When an O atom (bonded to 1 In, 1 Ga and 2 Zn; 3.11 Å from the defect) at an O vacancy holding one H (charge +1; as H on metal; the missing O was bonded to 1 In, 1 Ga and 2 Zn; nearest metals Ga at 1.9 Å, Zn at 2.1 Å, Zn at 2.5 Å, In at 2.6 Å and Ga at 3.5 Å) in a-InGaZnO4 (cooling rate 3 K/ps) is calculated with HSE06 on r2SCAN geometries (remark: such values missed their lab check; a learned potential made the glass), the C_Q(¹⁷O) is 2.41 MHz. When an O atom (bonded to 2 In and 1 Ga; to 3 In and 1 Ga without the defect; 2.23 Å from the defect) at an O vacancy (charge +2; the missing O was bonded to 4 In; nearest metals In at 2.1 Å, In at 2.2 Å, In at 2.6 Å, In at 2.9 Å and In at 3.5 Å) in amorphous InGaZnO_x (In/Ga/Zn molar ratio 2/1/1) is calculated with LAK on r2SCAN geometries (remark: such values missed their lab check; a learned potential made the glass), the C_Q(¹⁷O) is 4.95 MHz. When an O atom (bonded to 2 In and 1 Ga at 1.83 to 2.31 Å) in amorphous InGaZnO_x (In/Ga/Zn molar ratio 1/3/6) (defect-free, melt-quenched sample 2) is calculated with r²SCAN (remark: such values missed their lab check; a learned potential made the glass), the C_Q(¹⁷O) is 4.39 MHz and the EFG tensor asymmetry is 0.58.